formula & symmetry & system & functional & remark & substitutional energy [eV] \\
\hline
rhombohedral Cd3 Hg1 Te8 Zn4 & #160 & $\mathrm{Ga_{Zn}}$ (site 2 of 4), 1-in-12 replacement & r²SCAN+D3(BJ)-ATM & doubtful: it includes the strain energy of another functional's geometry & 1.15 \\
tetragonal As1 H6 N1 O4 & #122 & $\mathrm{Sn_{As}}$, 1-in-4 replacement & DFT-PBEsol & doubtful: it relaxed to a cell whose proportions differ from the given one's by over 8% & 2.36 \\